Calculated properties

GGA-PBEsol run on NiPdSi (P4/nmm) finished: average DOS within approximately ±0.4 eV of the Fermi level = 0.179 states/eV per atom
vdW-DF2 run on HfTiZr2Ta4Ge4 (P4mm), 1 + 1 superlattice finished: average DOS within approximately ±0.4 eV of the Fermi level = 0.549 states/eV per atom